| Compound | Theory | Remark | Δz from the clean surface's topmost atom, at the saddle point of the hop with the lowest activation energy [Å] | q_Bader at the saddle point of the easiest hop [e] | Magnitude of the adatom's Hirshfeld magnetic moment (spin only) at the easiest hop's transition state [Bohr magnetons] |
|---|---|---|---|---|---|
| single Ir adatom on clean InP(110) | r2SCAN+rVV10 | probably depends on the cell's size | -0.44 | -0.54 | 0.50 |
| isolated Ru adatom on Ru(0001) with 0.25 ML S | r2SCAN+rVV10 | functionals disagree on its spin; the added element's arrangement is assumed | 0.29 | 0.21 | 1.69 |